Compound; Space group; Case; Functional; Remark; Result
Al3Zn; Pm-3m; (210)-oriented surface; DFT-r2SCAN; -; γ_surf 1.01 J/m2
TeSe6Cl2; C2/c; -; DFT-HSE06; -; "computed lowest direct bandgap 2.45 eV; computed band-gap energy (incl. SOC) 2.35 eV"
tetragonal strontium molybdate; -; (001)-oriented surface; band alignment in G0W0 (on r2SCAN's bands); -; "E_vac − E_VBM at the G0W0 level 8.65 eV; electron affinity χ at the G_0W_0 level 2.45 eV; conduction-band margin for H₂ generation at pH 7 from one-shot GW 1.58 eV; OER overpotential χ(O₂) supplied by the G₀W₀ valence band edge at pH 7 3.39 eV; lesser of the water reduction and oxidation margins at pH 7 from G_0W_0 band edges of the most stable face 1.58 eV"
rubidium molybdate; C2/m; -; r2SCAN+rVV10; -; "G 10 GPa; tensile modulus 28 GPa"
Ti3HfN4; Pm-3m; interstitial F atom (F_i); r2SCAN-L; -; "binding energy of an extra fluorine atom to the host lattice -0.40 eV; volume change on inserting one F atom 14.5 Å3; Δμ_tot of the cell upon incorporation of a single F atom 0.00 μB"
SnHgCu2Te2S2; P1; (011)-oriented surface; r2SCAN+rVV10; -; γ_surf 0.49 J/m2
Sc3VO; P4/mmm; -; DFT-r2SCAN; -; "G 58 GPa; tensile modulus 145 GPa"
Ti3N; R-3c; dilute limit of Cu doping; DFT-r2SCAN; -; "dissolution energy of copper 1.87 eV; Cu solution enthalpy at saturation 2.22 eV; relaxation volume of the Cu solute 12.7 Å3; heat of solution at saturation minus that from the element 0.35 eV"
PrTi6Sb7O24; P1; -; DFT-HSE06; 4f levels left out; computed band-gap energy (incl. SOC) 3.50 eV
ZnCu24Ba7O32; P1; -; r2SCAN+U; -; bulk modulus K 79 GPa
wurtzite-stannite CZGS; -; -; DFT-r2SCAN; -; E_form -0.56 eV per atom
TiAl8Sc7F48; R-3; (01-1)-oriented surface; DFT-r2SCAN; -; γ_surf 0.77 J/m2